Computed values

crystal, space group, functional, result, lab value
La2MgO4, Cmce, DFT-r2SCAN, ε_inf 4.45; frequency of the lowest-lying optic mode at the zone centre 62 cm⁻¹; frequency of the highest optical mode at the Γ point (LO–TO splitting included) 704 cm⁻¹; mean polar phonon frequency 131 cm⁻¹, -
triclinic WO3, P-1, r²SCAN+U, ε_inf 5.23; frequency of the lowest-lying optic mode at the zone centre 48 cm⁻¹; frequency of the highest optical mode at the Γ point (LO–TO splitting included) 1074 cm⁻¹; lowest polar transverse optical phonon frequency ωTO 48 cm⁻¹; static birefringence 5.85, WO3 (P21/c): electronic permittivity = 5 (300 K)
orthorhombic TlYO3, "Ibca, no. 73", DFT-r2SCAN, ε_inf 5.00; frequency of the lowest-lying optic mode at the zone centre 67 cm⁻¹; frequency of the highest optical mode at the Γ point (LO–TO splitting included) 576 cm⁻¹, -
orthorhombic ZrO(SeO3), "Pnma, no. 62", DFT-r2SCAN, ε_inf 3.78, -